1. orthorhombic GeO4Ti (space group Cmmm, #65), constrained to the HfGeO4 lattice: DFT-r2SCAN computed E_gap 1.37 eV
2. monoclinic Fe2NiPt3 (space group C2/m, #12): rev-vdW-DF2 (remark: doubtful: it includes the strain energy of another functional's geometry) enthalpy of formation -0.18 eV per atom
3. MnF3 (space group R-3c), on the lattice of CoF3: DFT (LDA) maximum site-projected spin moment 3.869 μ_B; vs experiment: unstrained MnF3 (monoclinic, C2/c): ordered moment 4 μB (for Mn, neutron diffraction)
4. orthorhombic IrO8W3 (space group Immm, #71): DFT-PBEsol cell volume per atom 11.0 Å3/atom